{"compound": "pristine Mo(110)", "system": "surface Mo atom (bonded to 10 Mo, and to C of the adsorbate; 0.1 Å above the adsorbate-free surface's top heavy atom) beside the adsorbed product of the step OMe* → H2C=O* + H* (earlier: OMe is adsorbed alone), coverage 0.89 per nm²", "method": "r²SCAN ΔSCF on r²SCAN+rVV10 geometries", "remark": "the product may have lower forms", "Mo 3d5/2 core-level binding energy (CLBE, Fermi-level reference, aligned to one measured peak) [eV]": 227.78, "XPS chemical shift of Mo 3d5/2 from the substrate component [eV]": -0.12, "Mo 3d5/2 CLS in the initial-state approximation, relative to the substrate peak [eV]": 0.01, "screening component of the substrate-referenced molybdenum 3d5/2 binding-energy shift [eV]": -0.13}